Computed values

- Ba4CuAgBi2 (P4/mmm): r2SCAN+rVV10 magnetic moment 0.00 μ_B/atom